Calculated properties

* Mn3Rh2Al3 (P-6m2): SevenNet-0 (machine-learned potential) formation energy -0.41 eV per atom
* TaWS2Se2, 2D sheet: PBEsol lattice constant a 3.295 Å, lattice constant b 5.703 Å, mean distance to the nearest neighbour 2.454 Å, height between the outermost atoms 3.435 Å, shortest distance from W to its first shell of neighbours 2.396 Å, longest distance from W to its first shell of neighbours 2.547 Å